Calculated properties

formula  space group  system  functional  remark  result
VCrPt<sub>4</sub>  Pmmm  +3% axial strain along [010] at fixed cross-section  DFT-r2SCAN  doubtful  average nearest-neighbor distance ⟨d<sub>NN</sub>⟩ 2.730 Å; min. Pt–1NN distance 2.695 Å; d<sub>max</sub> from Pt to its first coordination shell 2.849 Å
ScZn2  P6/mmm  -3% biaxial strain in the (0001) plane, other dimensions held  DFT-r2SCAN  -  average nearest-neighbor distance ⟨d<sub>NN</sub>⟩ 2.572 Å; min. Zn–1NN distance 2.412 Å; d<sub>max</sub> from Zn to its first coordination shell 2.412 Å